Simulation summary

Task: estimate the PBEsol result for orthorhombic Al₄MoTi (space group Amm2, orthorhombic).
Answer: maximum distance from Al to its first-shell neighbors 2.876 Å

Q: What does PBE give for Li2AgAl3O6 (space group C2/m) (-1.6% biaxial strain in the (001) plane)?
A: The maximum distance from Al to its first-shell neighbors is 2.040 Å and the out-of-plane strain normal to (001) is 1.418 %.

Task: estimate the r2SCAN result for orthorhombic Al₂ScLaO₆ (space group Imm2, orthorhombic).
Answer: maximum distance from Al to its first-shell neighbors 1.968 Å

Q: What does PBEsol give for monoclinic ordered Ga₀.₇₅Al₀.₂₅N (space group Pm, monoclinic) (P = 20 GPa)?
A: The maximum distance from Al to its first-shell neighbors is 1.848 Å and the volumetric strain is -8.287 %.

Task: estimate the PBEsol result for monoclinic AlGa₃N₃P (space group Cm, monoclinic) (-1% axial strain in the [001] direction).
Answer: maximum distance from Al to its first-shell neighbors 1.942 Å and mean lateral strain ε_lat 0.230 %

Q: What does r2SCAN give for monoclinic scandium aluminate (ScAlO₃) (space group C2/c, monoclinic) (P = 4 GPa)?
A: The maximum distance from Al to its first-shell neighbors is 1.877 Å and the volumetric strain is -1.822 %.

Task: estimate the PBEsol result for monoclinic ordered In₀.₈Al₀.₂N (space group C2/m, monoclinic) (+1% (001) biaxial strain).
Answer: maximum distance from Al to its first-shell neighbors 2.177 Å and out-of-plane strain normal to (001) -0.740 %

Task: estimate the r2SCAN result for orthorhombic yttrium orthoaluminate (YAlO₃) (space group Imma, orthorhombic) (-0.75% axial strain in the [100] direction).
Answer: maximum distance from Al to its first-shell neighbors 1.912 Å and mean lateral strain ε_lat 0.155 %